Computed values

The reaction [C6H6N]* + Hf(MeCp)2Me(OMe) → Me* + [C6H6N]Hf(MeCp)2(OMe)* (Hf(MeCp)2Me(OMe) = methoxo(methyl)bis(methylcyclopentadienyl)hafnium) at a full inhibitor layer of aniline (bound by aniline → C6H6N* + ½ H2; 1.9 per nm²) on clean Ru(0001) surface (cell footprint 1.57 nm²) was studied in optB88-vdW//r²SCAN+rVV10 (remark: not checked against measurements), where its transition-state energy (relative to the separated reactants) equals -0.43 eV, its activation barrier (from the adsorbed state) equals 0.78 eV and its reaction energy (from the separated reactants to the adsorbed products) equals -1.55 eV.
The reaction [C2H3O2]* + Mo(NMe2)4 → NMe2* + [C2H3O2]Mo(NMe2)3 (Mo(NMe2)4 = tetrakis(dimethylamido)molybdenum) at a full inhibitor layer of acetic acid (bound by AcOH + NH2* → C2H3O2* + NH3; 4.3 per nm²), less one molecule per cell, on amorphous Si3N4 with surface densities of 4.3 NH2 and 4.3 NH per nm² (cell footprint 1.16 nm²) was studied in rev-vdW-DF2//r²SCAN+rVV10 (remark: not checked against measurements; an unconfirmed saddle; its edge-sharing tetrahedra may be unusually reactive; one patch of a glass that a learned potential made; the slab has a lower form), where its transition-state energy (relative to the separated reactants) equals 1.67 eV and its activation barrier (from the adsorbed state) equals 2.34 eV.
Within optB88-vdW//r²SCAN+rVV10, the reaction MoCp2H2 → C10H11Mo* + H* (by C-H scission; MoCp2H2 = bis(cyclopentadienyl)dihydridomolybdenum) at a full inhibitor layer of (dimethylamino)trimethylsilane (bound by SiMe3(NMe2) → SiC5H14N* + ½ H2; 2.0 per nm²) on clean Mo(110) surface (cell footprint 1.54 nm²) (remark: not checked against measurements; the inhibitors move aside, over an unknown barrier; the top may be a constrained point on the way into the layer) is found to have a transition-state energy (relative to the separated reactants) of -0.12 eV and a shift of the transition-state energy by the inhibitor (inhibited less uninhibited surface, each at its best site) of 2.43 eV.
Within HSE06-D3(BJ)//r²SCAN+rVV10, the etch step *Al + *OH + HF(g) → *Al-F + H2O(g) (HF turning OH into H2O) on AlN(0001) with OH (θ = 0.75) and H2O (θ = 0.25) coadsorbed on separate surface Al atoms (simulation cell with a 1.00 nm² cross-section parallel to the surface) (remark: not checked against measurements; the polar slab has an unscreened field; the surface is metastable, as it has a lower form) is found to have a transition-state energy (relative to the separated reactants) of -0.21 eV and a reverse barrier (from the adsorbed products) of 0.54 eV.
The reaction O-H* + AlMe2(OiPr) → O-AlMe2* + iPrOH (AlMe2(OiPr) = isopropoxodimethylaluminium) at a full inhibitor layer of acetic acid (bound by AcOH + OH* → C2H3O2* + H2O; 3.4 per nm²), less one molecule per cell, on amorphous SiO2 with 4.1 OH/nm² (cell footprint 1.45 nm²) was studied in optB88-vdW//r²SCAN+rVV10 (remark: not checked against measurements; one patch of a glass that a learned potential made; the slab has a lower form), where its transition-state energy (relative to the separated reactants) equals -1.17 eV, its activation barrier (from the adsorbed state) equals 0.30 eV, its reaction energy (from the separated reactants to the adsorbed products) equals -2.05 eV and its reaction energy (from the separated reactants to the separated products) equals -0.83 eV.
The reaction Hf(NMe2)4 → C8H23HfN4* + H* (by C-H scission; Hf(NMe2)4 = tetrakis(dimethylamido)hafnium) at a full inhibitor layer of butylamine (bound by BuNH2 → C4H10N* + ½ H2; 6.1 per nm²) on bare W(110) (1.48 nm² cell) was studied in r²SCAN+rVV10 (remark: not checked against measurements; from a constrained structure, not a true saddle; the inhibitors move aside, over an unknown barrier), where its transition-state energy (relative to the separated reactants) equals 6.23 eV, its activation barrier (from the adsorbed state) equals 6.84 eV and its shift of the transition-state energy by the inhibitor (inhibited less uninhibited surface, each at its best site) equals 9.85 eV.
Within rev-vdW-DF2//r²SCAN+rVV10, the reaction [C5H9O2]* + Hf(NMe2)4 → NMe2* + [C5H9O2]Hf(NMe2)3* (Hf(NMe2)4 = tetrakis(dimethylamido)hafnium) at a full inhibitor layer of pivalic acid (bound by tBuCOOH + OH* → C5H9O2* + H2O; 3.3 per nm²) on amorphous HfO2 with 6.7 OH/nm² (cell footprint 1.19 nm²) (remark: not checked against measurements; a higher saddle may lie on the way; an unconfirmed saddle; one patch of a glass that a learned potential made) is found to have a transition-state energy (relative to the separated reactants) of 1.53 eV and an activation barrier (from the adsorbed state) of 2.08 eV.
The reaction Si-N + NH3 → Si-NH2 + H-N of one molecule with one Si-N bond in a-SiN:H with 20 at.% H (Si44N62H26 model) (cleavage of one 1.78 Å bond selected for a low-lying TS, attacked Si coordinated to 1 H and 3 N, departing N to 3 Si at 107° and 120° relative to the cleaved bond) was studied in rev-vdW-DF2 on r²SCAN+rVV10 geometries (remark: barely checked against measurements; the glass is a bond-switching model; probably about 0.2 eV too low, to judge by coupled cluster on molecules), where its transition-state energy (relative to the free gas and the empty glass) equals 0.35 eV and its activation barrier (from the molecule's lowest state beside the bond) equals 0.08 eV.
Within RPBE//r²SCAN+rVV10, the reaction C4H10O3P* + H2 → BuPO3H2 + H* at a full inhibitor layer of butylphosphonic acid (bound by BuPO3H2 → PC4H10O3* + ½ H2; 5.4 per nm²) on clean Cu(111) surface (cell footprint 1.48 nm²) (remark: r2SCAN+rVV10 missed its lab check on layers' densities and losses; the saddle may be that of another motion; the top comes before the co-reactant splits) is found to have a transition-state energy (relative to the separated reactants) of 1.46 eV.
The reaction W(CO)6 → W(CO)5* + CO at a full inhibitor layer of aniline (bound by aniline + OH* → C6H6N* + H2O; 4.5 per nm²), less one molecule per cell, on amorphous Al2O3 with 7.2 OH/nm² (cell footprint 1.11 nm²) was studied in HSE06-D3(BJ)//r²SCAN+rVV10 (remark: not checked against measurements; from a constrained structure, not a true saddle; one patch of a glass that a learned potential made; the slab has a lower form), where its transition-state energy (relative to the separated reactants) equals 2.32 eV, its activation barrier (from the adsorbed state) equals 2.91 eV and its shift of the transition-state energy by the inhibitor (inhibited less uninhibited surface, each at its best site) equals 1.85 eV.
Within optB88-vdW//r²SCAN+rVV10, the reaction [C4H9S]* + HfCl4 → Cl* + [C4H9S]HfCl3 at a full inhibitor layer of butanethiol (bound by BuSH + OH* → C4H9S* + H2O; 3.1 per nm²) on amorphous Ta2O5 with 4.7 OH per nm² (1.27 nm² cell) (remark: not checked against measurements; a lower path may exist; from a constrained structure, not a true saddle; one patch of a glass that a learned potential made; the products lie above the transition state; the slab has a lower form; the top may be a constrained point on the way into the layer) is found to have a transition-state energy (relative to the separated reactants) of -0.45 eV.
The reaction Si-CH3 + HF → Si-F + CH4 of one molecule with one Si-CH3 bond in porous organosilicate glass (SiCOH) with two methyl groups to three Si (modelled as Si27C18O45H54) (at one 1.84 Å bond picked as typical, with the attacked Si bonded to 3 O and 1 C, and the leaving C to 3 H and 1 Si at angles of 111°, 111° and 111° to the bond) was studied in PBE0-D3(BJ) on r²SCAN+rVV10 geometries (remark: barely checked against measurements; the glass is a bond-switching model; probably about 0.2 eV too low, to judge by coupled cluster on molecules), where its transition-state energy (relative to the free gas and the empty glass) equals 1.61 eV and its activation barrier (from the molecule's lowest state beside the bond) equals 1.77 eV.
The reaction Si-O + H2O → Si-OH + H-O of one molecule with one Si-O bond in CaMgSi2O6 in non-crystalline form (3-bond average, typical sites) was studied in r²SCAN+rVV10 (remark: barely checked against measurements; a learned potential made the glass; probably about 0.2 eV too low, to judge by coupled cluster on molecules; the search is unsure in glasses with a metal; at some sites the attacked bond doesn't fully break; at some sites a higher saddle may lie on the way; at some sites it includes a lasting rearrangement of the glass), where its transition-state energy (relative to the free gas and the empty glass) equals 1.09 eV.
The reaction O-H* + Hf(NMe2)4 → O-Hf(NMe2)3* + HNMe2 (Hf(NMe2)4 = tetrakis(dimethylamido)hafnium) at a full inhibitor layer of butanethiol (bound by BuSH + OH* → C4H9S* + H2O; 2.7 per nm²) on amorphous TiO2 with 4.1 OH per nm² (1.46 nm² cell) was studied in HSE06-D3(BJ)//r²SCAN+rVV10 (remark: not checked against measurements; a lower path may exist; a surface atom is drawn up, over an unknown barrier; from a constrained structure, not a true saddle; one patch of a glass that a learned potential made; the top may be a constrained point on the way into the layer), where its transition-state energy (relative to the separated reactants) equals -0.57 eV and its shift of the transition-state energy by the inhibitor (inhibited less uninhibited surface, each at its best site) equals 1.75 eV.
The reaction Zr-O + H2 → Zr-H + H-O of one molecule with one Zr-O bond in ZrO2 in non-crystalline form (3-bond average, typical sites) was studied in rev-vdW-DF2 on r²SCAN+rVV10 geometries (remark: barely checked against measurements; a learned potential made the glass; probably about 0.2 eV too low, to judge by coupled cluster on molecules; the search is unsure in glasses with a metal; at some sites the attacked bond doesn't fully break), where its transition-state energy (relative to the free gas and the empty glass) equals 2.27 eV.
Within optB88-vdW//r²SCAN+rVV10, the reaction [C6H7N]* + Ru(tmm)(CO)3 → [C6H7N]Ru(tmm)(CO)2* + CO (Ru(tmm)(CO)3 = tricarbonyl(trimethylenemethane)ruthenium) at a full inhibitor layer of aniline (bound by aniline → aniline*; 1.8 per nm²) on clean Pt(111) surface (cell footprint 1.67 nm²) (remark: not checked against measurements; a spectator ligand has slipped on or left its metal; an unconfirmed saddle) is found to have a transition-state energy (relative to the separated reactants) of -0.09 eV and an activation barrier (from the adsorbed state) of 0.69 eV.
Within rev-vdW-DF2//r²SCAN+rVV10, the reaction Mo(cht)(CO)3 → Mo(cht)(CO)2* + CO* (Mo(cht)(CO)3 = tricarbonyl(cycloheptatriene)molybdenum) on clean (100)-oriented TiN surface (cell footprint 1.16 nm²) (remark: r2SCAN+rVV10 missed its lab check on barriers) is found to have a transition-state energy (relative to the separated reactants) of -0.58 eV.
The reaction Si-O + HCl → Si-Cl + H-O of one molecule with one Si-O bond in amorphous organosilicate dielectric (SiCOH) with a CH2 bridge fraction of 0.25 (model composition Si32C16O48H32) (attack at the Si of one SiO3C1 unit, 1.62 Å bond taken as typical, leaving O shared by 2 Si with a bridging angle of 142°) was studied in r²SCAN+rVV10 (remark: barely checked against measurements; the glass is a bond-switching model; probably about 0.2 eV too low, to judge by coupled cluster on molecules; the highest of 2 saddles; the attacked bond doesn't fully break; a higher saddle may lie on the way), where its transition-state energy (relative to the free gas and the empty glass) equals 1.90 eV and its activation barrier (from the molecule's lowest state beside the bond) equals 2.14 eV.